First-principles data

[PBEsol] orthorhombic Hg₂MgO₃ (mercury magnesium oxide) (#36): atomic volume = 15.4 Å³/atom
[DD-RSH-CAM] Li5NBr2 (Immm), +3% biaxial strain in the (001) plane, other dimensions held: computed electronic band gap = 4.25 eV
[PBEsol] tetragonal Hf₂AuAl intermetallic (#139): E_form = -0.45 eV atom⁻¹
[evGW0@r²SCAN] triclinic Al₄B₂N₂As₃P (#1), at 15 GPa (remark: doubtful): computed minimum direct band gap = 0.783 eV, median of the energy distribution of optical transitions = 6.141 eV